compound; space group; system; functional; remark; result
clean Mo(110) surface; -; "band of the Mo-C stretch of CH3 bonded to Mo and Si (mixed with the skeletal bend at Si bonded to three C and three Mo; one mode per cell) at the reacting site before the step F* + SiMe3* → SiMe3F (earlier: SiMe3F dissociates at its bond to F), 1.1 nm² cell"; r2SCAN+rVV10; not checked against measurements; surface-normal component of the infrared intensity per cell 5.7 km/mol
indium zinc oxide (amorphous, 1 In per 2 Zn); -; O atom (of those within 4 Å) whose 1s level changes most at an O vacancy (charge 0); r²SCAN; "such values missed their lab check; a learned potential made the glass; some sites may ionize in a larger cell; some sites aren't minima in HSE06; some sites include a lasting rearrangement of the glass"; average magnitude of C_Q = e²qQ/h for ¹⁷O over the 9 sites with a bonding environment of 1 In and 3 Zn 1.99 MHz
excess fluorine atom in a-Ta50C25N25; -; in one cell, at the highest saddle of the easiest endless path, with nearby atoms Ta 2.10, Ta 2.19, Ta 2.24, C 2.36, Ta 2.40, Ta 2.57 Å away; r²SCAN; a learned potential made the glass; "Bader effective charge of F -0.84 e; approximate partial atomic volume of fluorine 6.2 Å³; maximum host-atom displacement d_max (found for tantalum) 0.36 Å"
the intermediate in the aqueous cleavage of the Ge-Si bond of Ge(OH)3-SiH3 (a cluster model of SiGe) by HF with H3O⁺; -; "3 further explicit waters, etchant at 1 mol/L, its parts already together, associative path; at this point: adduct"; ωB97M-V/SMD//B3LYP-D4; -; "bond order (Wiberg) of the Ge–Si linkage to the departing fragment 0.91; partial charge on the central Ge from IAO population analysis 1.34 e; IAO charge q(Si) of the leaving atom 0.48 e; Wiberg bond index of the newly formed Ge–F bond 0.52"
the reaction Rh(acac)(cod)* → Rh(CH3C(O)CHC(CH2)O)(cod)* + H* on Rh(111) precovered with 7.6 O per nm²; -; 1.57 nm² cell, acac: acetylacetonate, cod: 1,5-cyclooctadiene; r2SCAN+rVV10//rev-vdW-DF2; "the same calculation in rev-vdW-DF2 missed its lab check on clean surfaces' barriers; the layer has a lower arrangement that the search missed; the layer rearranges into a higher form than its reference, and a lower one may exist; the search may have missed a lower arrangement of the layer; the slab's lower magnetic state isn't used"; ΔETS relative to the clean surface (gas-phase reference for both) 1.25 eV
bare Ag(111) surface; -; ordered monolayer of the phosphonic acid C11H26NO3P (R-PO(OH)2 → RPO3H* + ½ H2, R = 11-aminoundecyl), 3.47 molecules per nm², 1 per cell; optB88-vdW on rev-vdW-DF2 geometries; "not checked against measurements; noisy by about 0.05 eV"; Φ_bare 4.82 eV
reaction SiH2Cl2* → SiHCl2* + H* on Si-terminated MnP-type RhSi(011) (axes b < a < c) precovered with 4.4 PF3 per nm²; -; 1.58 nm² cell; harmonic transition-state theory on optB88-vdW//rev-vdW-DF2; the same calculation in rev-vdW-DF2 missed its lab check on clean surfaces' barriers; "log10(k1/s⁻¹), forward step, T = 200 °C 5.6; log10(k1/s⁻¹), forward step, T = 300 °C 6.5; log10(k1/s⁻¹), forward step, T = 400 °C 7.2; log10 of the reverse reaction rate per site in s⁻¹ at unit coverages and 300 °C 8.8; log10(sr) at 300 °C, with sr the reactive sticking coefficient without blocking by the layer -5.6"
amorphous InGaZnO4 with 6.9 OH per nm²; -; band of the Al-O stretch of OH bonded to Al and In (2 modes per cell) at the reacting site before the step O-H* + O-AlMe2* → (O)2AlMe* + CH4 (earlier: AlMe3 monomer binds at O-H and loses Me as CH4), 1.2 nm² cell; GGA-PBEsol; "not checked against measurements; one small patch, and a learned potential made the glass; rough, from few k-points"; sum of the two in-plane components of the infrared intensity per cell 110 km/mol
amorphous Ga-Zn oxide (Ga:Zn = 1:5); -; O atom (bonded to 4 Zn at 1.87 to 2.02 Å) (the higher in coupling of 2 such), defect-free, quenched sample 6; HSE06 on r2SCAN geometries; "such values missed their lab check; a learned potential made the glass"; ¹⁷O NMR quadrupolar coupling parameter C_Q 2.59 MHz
shorted FeCAP made of (001)-oriented Pca21 Hf0.5Zr0.5O2 and (111)-oriented, titanium-terminated TiN electrodes; -; 8 cation planes thick, ordered alloy, rock-salt TiN strained to fit the film, abrupt single-domain model, polarization counted from cubic fluorite, with 1/2 O removed and 1/2 F added for each outermost cation at its top interface, polarized toward the top interface; PBEsol on r2SCAN+rVV10 geometries; the same calculation in HSE06 missed its lab check; "EC − EF at the interface that the polarisation points away from 0.75 eV; electron injection barrier at the electrode to which the polarization points 0.66 eV; φBp at the interface where P points from the electrode into the film 3.29 eV; hole Schottky barrier height with polarization pointing toward the interface 3.38 eV"
NiSi2; Fm-3m, cubic; Cu_Si; r²SCAN; -; "net Bader charge of copper 0.08 e; atomic magnetic moment of copper 0 μ_B; Ω_rel -5.3 Å³; closest Cu-Ni contact 2.46 Å; closest Cu-Si contact 2.60 Å"
alpha-cristobalite SiO2 (101) surface, single silanol coverage 4.9 /nm²; -; "reaction O-Mn(C5H5)* + H2 → O-MnH* + CpH (co-reactant's ligand exchange; following O-H* + MnCp2 → O-Mn(C5H5)* + CpH; the grafted Mn is bonded to one O and one OH of the surface), 1.63 nm² cell"; r2SCAN+rVV10; "the reference surface isn't in its lowest form; the reference surface relaxed to a lower form"; Bader atomic charge Q(Mn) of the reacting atom in the transition-state structure 1.37 e
β-Ga2O3; C2/m, monoclinic; Fe_Ga, octahedral Ga site, charge +1, 2 unpaired electrons, no free-carrier scattering, averaged over directions; HSE06 (partly with r2SCAN force constants) + T-matrix and Boltzmann transport; "the same calculation in r2SCAN missed its lab check on dopants that give free carriers; the defect's scattering is probably a little low; leaves out scattering by the defect's spin or reorientation; the change in the bonds probably reaches beyond the atoms calculated"; defect concentration at which κ_latt(300 K) is 10% below its defect-free value 2.3e+20 cm⁻³
the reaction CH3OH* → CH3O* + H* on Ru(0001) precovered with 11.8 F per nm²; -; 1.02 nm² cell; RPBE//rev-vdW-DF2; not checked against measurements; reaction energy with each species adsorbed separately 1.17 eV
alpha-Al2O3; R-3c; F on O's site next to Ge on Al's site, in its lowest form at each charge; r²SCAN; "the pair may not be bound; not checked against measurements"; "relaxation volume in charge state +2 with the Fermi level at the valence band maximum 4.7 Å³; relaxation volume of the defect with charge +2, electron chemical potential at the CBM 20.6 Å³; slope of defect formation energy vs. (001) biaxial tensile strain, charge state +2, Fermi level at VBM 46 meV/%; minimum ∂E_form/∂ε over orientations, uniaxial tension along [100] with lateral relaxation, charge state +2, Fermi level at Ev -17 meV/%; max. dE_f/dε over orientations (uniaxial stress ∥ [100], tensile ε > 0, q = +2, EF = E_VBM) 38 meV/%"
m-HfO2; -; (Zr_Hf–Sr_Hf) defect complex, charge -1, spin 1/2, about C1 symmetry, nucleus: O with 2 Hf at 2.03 to 2.10 Å, 1 O at 2.09 Å and 1 Sr at 2.37 Å, with the most spin; HSE; -; spin-up minus spin-down p occupation in the atom's PAW sphere 0.485 electrons